First-principles data

At the r²SCAN level, TaNb2C2 [C2/c] shows a D_calc of 9.95 g/cm3, an energy above the lowest-energy combination of other phases of 43 meV/atom, a cohesive energy of 7.85 eV atom⁻¹ and a total DOS at the Fermi energy of 0.35 per eV per atom.

According to r²SCANh, defect chalcopyrite zinc gallium telluride has a cell volume per atom of 30.7 Å³ per atom.

According to PBEsol, with the gap widened to HSE06's, cadmium silicon phosphide (CdSiP2) [I-42d] has an electronic dielectric constant with a scissor shift to the HSE06 band gap of 9.5 and a total (electronic + ionic) dielectric constant with the gap shifted to that of HSE06 of 12.1.

According to AMSET (on r²SCAN's bands), SrCaYBiO6 [P-1] has an electron drift mobility in the photodiode of 22.7 cm²/(V s) and a hole mobility in the photodiode of 1.7 cm²/(V s).

At the HSE06 level, WFeSi [F-43m] shows a calculated energy band gap of 0.58 eV.

According to HSE06, PbPo [Fm-3m] has a calculated direct band gap of 0.70 eV and a calculated fundamental gap including spin–orbit effects of 0.00 eV.

At the r²SCAN level, the (101) surface plane of Cu2GaAlTe4 [I-4] shows a surface formation energy of 0.41 J/m2.

At the r²SCAN level, Ag6VF12 [R-3] (remark: the magnetic order is undecided) shows a net spin moment of 0.05 μ_B/atom.